compound  symmetry  system  functional  remark  result
SiCl4  I-43m  pressure: 2 GPa  r2SCAN0  -  theoretical minimum direct band gap 8.518 eV
CO2  P42/mnm  pressure: 1.5 GPa  MGGAC  -  theoretical minimum direct band gap 8.401 eV
WHg3N4  I-42m  under uniaxial strain of -2% in the [001] direction  HSE06  -  theoretical minimum direct band gap 1.523 eV
Al2LuLaO6  P4/mmm  -  PBEsol  -  theoretical minimum direct band gap 3.384 eV
C13H10N4S5  C2  pressure: 1 GPa  HSE06+D3(BJ)  -  theoretical minimum direct band gap 1.053 eV
Ga3Ra2BaSi3H3  R3  constrained to the BaRa2Al3Si3H3 lattice  revPBE0  -  theoretical minimum direct band gap 2.098 eV
SiSn  P-3m1  under uniaxial strain of +2% in the [11-20] direction  evGW@r2SCAN  doubtful  theoretical minimum direct band gap 0.626 eV
BiSbS3  C2/m  -  ωB97X  -  theoretical minimum direct band gap 5.977 eV
Al3Ga2B3N8  P-6m2  -  r2SCAN  -  theoretical minimum direct band gap 2.093 eV
In5GaAlN7  R3m  -  PBEsol+D3  -  theoretical minimum direct band gap 0.600 eV
C14H4Te12  P-1  -  HSE06+D3(BJ)  -  theoretical minimum direct band gap 1.063 eV
Si2H2Cl4  P21/c  -  LDA (VWN)  -  theoretical minimum direct band gap 4.298 eV
Al3Ga5As8  R3m  R3m chemical order, 12% hetero-pairs  HSE06  -  theoretical minimum direct band gap 1.737 eV; E − E(R3m order, 38% unlike pairs) -1.206 meV/atom
Cs2PdHg2Cl8  C2/m  -  rVV10  -  theoretical minimum direct band gap 1.659 eV
PdO2F2  P-1  +1.6% biaxial strain in the (100) plane  r2SCAN  -  theoretical minimum direct band gap 1.186 eV
C12H14Cl2N2O8  P-1  -  vdW-DF3-opt1  -  theoretical minimum direct band gap 3.085 eV